DFT results

Formula  Theory  v$_{t}$ (polycrystal) [km s⁻¹]  Debye temperature from elastic constants [K]  observed
rutile manganous fluoride  DFT (PBEsol)  2.598  370.4  transverse speed of sound 2.804 km/s (rutile, 298 K, isotropic Hill average from single-crystal elastic constants, resonance), Debye temperature 397.5 K (rutile, 298 K, from elastic constants, from Hill average sound velocities at room temperature, ultrasonic pulse)